DFT results

With r²SCAN, we obtain for monoclinic GaSiO₃ (C2/c, No. 15) a bulk modulus of 58 GPa.

With r²SCAN, we obtain for tetragonal Cs₂CdSnTe₄ (I4̄2m, No. 121) a bulk modulus of 16 GPa.